When the breakup of the gaseous Si(NSi₂H₆)⁺ ion into a singly charged silicon cation and neutral NSi₂H₆ is calculated with ωB97M-V//ωB97X-D3(BJ) (remark: not checked against measurements), the dissociation energy at 0 K is 6.28 eV.

We ran CCSD(T)//PBE0-D3(BJ) on the gas-phase reaction AlF3(PH3) → AlF3 + PH3 and found that its reaction enthalpy for bond cleavage at 298 K is 78.6 kJ/mol.

We ran r2SCAN+rVV10 on one Ne atom in amorphous Si₂₈B₆P₄O₇₅ (BPSG, 3 B : 2 P : 14 Si) (at one cell's bottleneck, in a ring of 5 Si, 3 B, 1 P and 9 O atoms, centred 1.92 Å from the nearest atom of the undisturbed glass, closest contact Ne to B 2.30 Å) (remark: not checked against measurements; the glass is a bond-switching model; the top is approximate, as no saddle converged) and found that its gas permeation barrier, taken as the maximum insertion energy along the easiest path through the glass with respect to the free gas is 0.52 eV, its energy barrier for diffusion along the easiest path through the glass (highest point minus lowest-energy site) is 0.70 eV and its zero-point energy (ZPE) correction to the energy barrier for permeation is 0.03 eV.

When tetragonal P42/nmc ZrO₂ with Fe substituting 6.25% of the cation sites and charge-compensating vacancies on 1.56% of the O sites (cell and ions relaxed to zero stress, single Zr₃₀Fe₂O₆₃ SQS cell) is calculated with r²SCAN (remark: the same calculation in r2SCAN+rVV10 missed its lab check), the energy relative to the polar orthorhombic Pca2_1 phase is 9.3 meV per formula unit.

When the H-transfer step from adsorbed Rh(C₂H₅)(PF₃)₂ to the Rh(111) surface, Rh(C₂H₅)(PF₃)₂* → Rh(C₂H₄)(PF₃)₂* + H* is calculated with rev-vdW-DF2 (remark: this method puts whole depositions too far uphill), the reaction energy with each species adsorbed separately is -0.28 eV.

When the gas-phase reaction SbMe → Sb + Me is calculated with ωB97M(2)//PBE0-D3(BJ), the reaction enthalpy for bond cleavage at 298 K is 208.7 kJ/mol.

We ran ωB97M-V/SMD//B3LYP-D4 on intermediate IM2 in the Nb-O bond-breaking reaction of HF₂⁻(aq) with the Nb₂O₅ model cluster NbO(OH)₂-ONbO(OH)₂ (3 further explicit waters, etchant at 1 mol/L, a path on which the metal first binds the new group; at this point: with the bond whole and a new group other than water on the metal) and found that its Nb-O Wiberg bond order (bond to the leaving group) is 0.79, its IAO-derived charge of the niobium center is 1.88 e and its leaving-oxygen IAO charge is -0.80 e.

We ran r²SCAN on Co substituting for Ru at the (111) coherent twin boundary in Ru (Fm3̄m) and found that its Bader charge of Co at the site nearest the fault plane is 0.20 e, its d_min(Co–X) at the site nearest the fault plane, X = any neighboring atom is 2.641 Å, its Bader charge of Co far from the fault is 0.21 e, its distance between Co and its closest neighboring atom, far from the fault is 2.671 Å and its defect relaxation volume away from the fault, in the bulk-like region is -2.1 Å3.

When the reaction O-H* + butanal → O-(butanal·H)* on amorphous Al₂O₃ surface with an OH density of 7.2 nm⁻² (cell footprint 1.11 nm²) is calculated with HSE06-D3(BJ)//r2SCAN+rVV10 (remark: not checked against measurements; includes a surface proton's move; one patch of a glass that a learned potential made; other bonds change too; the slab has a lower form), the E(adsorbed products) − E(separated reactants) is -0.39 eV.

When BaPdSn₃ (I4mm) (r2SCAN-relaxed structure) is calculated with PBEsol + Boltzmann transport with a constant mean free path (remark: the same calculation in r2SCAN missed its lab check), the Hall carrier density at 295 K from the absolute value of the average Hall coefficient is 4.78 ×10²² cm⁻³ and the ratio of Hall mobility to mean free path (in nm) at 295 K is 0.675 cm²/Vs.

When the aqueous oxidation of the Si-H bond of Si(OSiH3)3-H (a cluster model of silicon's native oxide) by H2O2 with HCl (3 further explicit waters, etchant at 1 mol/L, its parts already together, an alternative to the lowest path found, one-step oxidation) is calculated with PBE0-D3(BJ)/SMD//B3LYP-D4 (remark: this method missed its lab check), the overall free-energy barrier ΔG‡ (25 °C, largest climb from the reactants or any earlier minimum) is 114.7 kJ/mol.

When the reaction MoF6 → MoF5* + F* (dissociative adsorption) on bare W(110) (1.13 nm² cell) is calculated with r2SCAN+rVV10 (remark: this method missed its lab check on barriers; a higher saddle may lie on the way; no saddle was found), the activation energy from the start of the reaction path is 0.00 eV.

We ran transition-state theory on rev-vdW-DF2//r2SCAN+rVV10 on the reaction SiH2Cl2(g) → SiHCl2* + H* (dissociative adsorption; SiHCl2 goes to the Si atom and H to the Ge atom) at the two atoms of one dimer (bare Si and bare Ge) on clean, fully strained Si₀.₅Ge₀.₅(001)-2×1, lattice-matched in plane to Si (strain −2.0%) (cell cross-section 2.36 nm² parallel to the surface) (remark: r2SCAN+rVV10 missed its lab check on barriers; one random arrangement of the alloy) and found that its log k (base 10, s⁻¹) referenced to the adsorbed state, T = 800 °C is 9.7 and its log k (base 10, s⁻¹) referenced to the adsorbed state, T = 1000 °C is 10.1.

When an unsupported (1̄11) nanosheet comprising 5 cationic layers of m-ZrO₂ (P21/c) (1 HF(ads) per side per cell, cell area 44 Å²) is calculated with PBEsol on r2SCAN+rVV10 geometries (remark: not checked against measurements; sensitive to the arrangement of H), the absolute electrostatic potential energy difference between the vacuum regions on either side of the slab is 0.00 eV.

When the electron-attachment-induced cleavage of vapor-phase NbO₂Br into neutral NbOBr and the atomic oxygen anion is calculated with ωB97M-V//ωB97X-D3(BJ) (remark: not checked against measurements; unsure, as CCSD(T) disagrees), the thermochemical onset at 0 K is 5.10 eV.

When TiRhSi (Pnma) (structure optimized with r2SCAN, axes chosen so that c > a > b) is calculated with GGA-PBEsol, the Sharvin conductance per unit area through the (111) plane is 0.489 ×10¹⁵ S/m².